Computed values

[GGA-PBEsol] Rb3NbSeTe3 (R3m), neutral vacant Nb site (VNb), 32-atom host supercell, chemical potentials taken from the elemental phases: energy of formation = 2.51 eV